Simulation summary

[r2SCAN+U] Li₂MnBr₄ (Cmmm): rms displacement u_rms of Br along [100] at T = 298 K = 0.132 Å, root-mean-square displacement of bromine atoms along b at 298 K = 0.131 Å, rms displacement of Br along c at 298 K = 0.129 Å
[r2SCAN] BaAgB₉O₁₅ (R3c): rms displacement of O along c at 298 K = 0.112 Å, rms displacement of O perpendicular to c at 298 K = 0.123 Å
[r2SCAN+U] chromium tantalate (CrTaO₄) (I4₁md): rms displacement of Cr along c at 298 K = 0.051 Å, rms displacement of Cr perpendicular to c at 298 K = 0.056 Å, rms displacement of Ta along c at 298 K = 0.051 Å, rms displacement of Ta perpendicular to c at 298 K = 0.058 Å, rms displacement of O along c at 298 K = 0.064 Å, rms displacement of O perpendicular to c at 298 K = 0.072 Å
[r2SCAN] YBiO₃ (R3c): rms displacement of Y along c at 298 K = 0.090 Å, rms displacement of Y perpendicular to c at 298 K = 0.077 Å, rms displacement of Bi along c at 298 K = 0.093 Å, rms displacement of Bi perpendicular to c at 298 K = 0.092 Å, rms displacement of O along c at 298 K = 0.105 Å, rms displacement of O perpendicular to c at 298 K = 0.101 Å
[r2SCAN+rVV10] botallackite (copper oxychloride): rms displacement u_rms of Cu along [100] at T = 298 K = 0.122 Å, root-mean-square displacement of copper atoms along b at 298 K = 0.082 Å, rms displacement of Cu along c at 298 K = 0.091 Å, rms displacement u_rms of O along [100] at T = 298 K = 0.111 Å, root-mean-square displacement of oxygen atoms along b at 298 K = 0.091 Å, rms displacement of O along c at 298 K = 0.100 Å
[r2SCAN] CaCuGeO₄·H₂O (P2₁/c): rms displacement u_rms of Ge along [100] at T = 298 K = 0.071 Å, root-mean-square displacement of germanium atoms along b at 298 K = 0.072 Å, rms displacement of Ge along c at 298 K = 0.069 Å, rms displacement u_rms of O along [100] at T = 298 K = 0.095 Å, root-mean-square displacement of oxygen atoms along b at 298 K = 0.091 Å, rms displacement of O along c at 298 K = 0.096 Å
[r2SCAN+U] Sr₃Fe₂O₅Cl₂ (I4/mmm): rms displacement of Cl along c at 298 K = 0.110 Å, rms displacement of Cl perpendicular to c at 298 K = 0.100 Å
[r2SCAN] LiRaYS₃ (Cmcm): rms displacement u_rms of Y along [100] at T = 298 K = 0.080 Å, root-mean-square displacement of yttrium atoms along b at 298 K = 0.097 Å, rms displacement of Y along c at 298 K = 0.076 Å, rms displacement u_rms of S along [100] at T = 298 K = 0.089 Å, root-mean-square displacement of sulfur atoms along b at 298 K = 0.097 Å, rms displacement of S along c at 298 K = 0.093 Å
[r2SCAN+rVV10] RbErZnTe3 (Cmcm): rms displacement u_rms of Zn along [100] at T = 298 K = 0.126 Å, root-mean-square displacement of zinc atoms along b at 298 K = 0.145 Å, rms displacement of Zn along c at 298 K = 0.118 Å, rms displacement u_rms of Te along [100] at T = 298 K = 0.108 Å, root-mean-square displacement of tellurium atoms along b at 298 K = 0.122 Å, rms displacement of Te along c at 298 K = 0.114 Å
[r2SCAN] ZnAlPS (R3m): rms displacement of Zn along c at 298 K = 0.093 Å, rms displacement of Zn perpendicular to c at 298 K = 0.106 Å, rms displacement of Al along c at 298 K = 0.087 Å, rms displacement of Al perpendicular to c at 298 K = 0.085 Å, rms displacement of P along c at 298 K = 0.085 Å, rms displacement of P perpendicular to c at 298 K = 0.081 Å
[r2SCAN] PdPtF₆ (R3̄): rms displacement of Pd along c at 298 K = 0.088 Å, rms displacement of Pd perpendicular to c at 298 K = 0.095 Å, rms displacement of Pt along c at 298 K = 0.081 Å, rms displacement of Pt perpendicular to c at 298 K = 0.088 Å, rms displacement of F along c at 298 K = 0.128 Å, rms displacement of F perpendicular to c at 298 K = 0.118 Å
[r2SCAN] scheelite-type sodium periodate (I4₁/a): rms displacement of Na along c at 298 K = 0.158 Å, rms displacement of Na perpendicular to c at 298 K = 0.143 Å, rms displacement of I along c at 298 K = 0.112 Å, rms displacement of I perpendicular to c at 298 K = 0.099 Å, rms displacement of O along c at 298 K = 0.130 Å, rms displacement of O perpendicular to c at 298 K = 0.123 Å
[r2SCAN] GdBi₂O₄Cl (P4/mmm): rms displacement of Gd along c at 298 K = 0.088 Å, rms displacement of Gd perpendicular to c at 298 K = 0.070 Å, rms displacement of Bi along c at 298 K = 0.077 Å, rms displacement of Bi perpendicular to c at 298 K = 0.075 Å, rms displacement of O along c at 298 K = 0.095 Å, rms displacement of O perpendicular to c at 298 K = 0.080 Å
[r2SCAN] MgSb₂O₄ (P4₂/mbc): rms displacement of Mg along c at 298 K = 0.075 Å, rms displacement of Mg perpendicular to c at 298 K = 0.097 Å, rms displacement of Sb along c at 298 K = 0.091 Å, rms displacement of Sb perpendicular to c at 298 K = 0.096 Å, rms displacement of O along c at 298 K = 0.086 Å, rms displacement of O perpendicular to c at 298 K = 0.118 Å
[r2SCAN] double perovskite NaLa₂OsO₆: rms displacement u_rms of Os along [100] at T = 298 K = 0.060 Å, root-mean-square displacement of osmium atoms along b at 298 K = 0.060 Å, rms displacement of Os along c at 298 K = 0.060 Å, rms displacement u_rms of O along [100] at T = 298 K = 0.090 Å, root-mean-square displacement of oxygen atoms along b at 298 K = 0.089 Å, rms displacement of O along c at 298 K = 0.092 Å
[r2SCAN] BiRh3O6 (Cmmm): rms displacement u_rms of O along [100] at T = 298 K = 0.066 Å, root-mean-square displacement of oxygen atoms along b at 298 K = 0.067 Å, rms displacement of O along c at 298 K = 0.072 Å
[r2SCAN] La₆SbO₁₂ (R3̄): rms displacement of La along c at 298 K = 0.074 Å, rms displacement of La perpendicular to c at 298 K = 0.079 Å, rms displacement of Sb along c at 298 K = 0.061 Å, rms displacement of Sb perpendicular to c at 298 K = 0.063 Å, rms displacement of O along c at 298 K = 0.091 Å, rms displacement of O perpendicular to c at 298 K = 0.092 Å
[r2SCAN] NbPt (Pmma): rms displacement u_rms of Nb along [100] at T = 298 K = 0.060 Å, root-mean-square displacement of niobium atoms along b at 298 K = 0.064 Å, rms displacement of Nb along c at 298 K = 0.059 Å, rms displacement u_rms of Pt along [100] at T = 298 K = 0.060 Å, root-mean-square displacement of platinum atoms along b at 298 K = 0.055 Å, rms displacement of Pt along c at 298 K = 0.060 Å
[r2SCAN] pseudowollastonite-type barium germanate (C2/c): rms displacement u_rms of O along [100] at T = 298 K = 0.111 Å, root-mean-square displacement of oxygen atoms along b at 298 K = 0.111 Å, rms displacement of O along c at 298 K = 0.104 Å
[r2SCAN+rVV10] Ba₆Te₃Se₂S (C2/m): rms displacement u_rms of Se along [100] at T = 298 K = 0.111 Å, root-mean-square displacement of selenium atoms along b at 298 K = 0.107 Å, rms displacement of Se along c at 298 K = 0.109 Å, rms displacement u_rms of S along [100] at T = 298 K = 0.113 Å, root-mean-square displacement of sulfur atoms along b at 298 K = 0.114 Å, rms displacement of S along c at 298 K = 0.115 Å
[r2SCAN+rVV10] 6R-tantalum diselenide (R3m): rms displacement of Ta along c at 298 K = 0.089 Å, rms displacement of Ta perpendicular to c at 298 K = 0.076 Å, rms displacement of Se along c at 298 K = 0.085 Å, rms displacement of Se perpendicular to c at 298 K = 0.079 Å
[r2SCAN+rVV10] Ca₂(O₂)Br₃ (C2/m): rms displacement u_rms of Ca along [100] at T = 298 K = 0.136 Å, root-mean-square displacement of calcium atoms along b at 298 K = 0.120 Å, rms displacement of Ca along c at 298 K = 0.156 Å, rms displacement u_rms of O along [100] at T = 298 K = 0.155 Å, root-mean-square displacement of oxygen atoms along b at 298 K = 0.143 Å, rms displacement of O along c at 298 K = 0.156 Å
[r2SCAN+U] CaLaMnMoO₆ (Pc): rms displacement u_rms of Mn along [100] at T = 298 K = 0.079 Å, root-mean-square displacement of manganese atoms along b at 298 K = 0.074 Å, rms displacement of Mn along c at 298 K = 0.073 Å, rms displacement u_rms of Mo along [100] at T = 298 K = 0.063 Å, root-mean-square displacement of molybdenum atoms along b at 298 K = 0.062 Å, rms displacement of Mo along c at 298 K = 0.065 Å
[r2SCAN+U] Sr₃NiIrO₆ (R3̄c): rms displacement of Sr along c at 298 K = 0.079 Å, rms displacement of Sr perpendicular to c at 298 K = 0.076 Å, rms displacement of Ni along c at 298 K = 0.082 Å, rms displacement of Ni perpendicular to c at 298 K = 0.100 Å, rms displacement of Ir along c at 298 K = 0.054 Å, rms displacement of Ir perpendicular to c at 298 K = 0.057 Å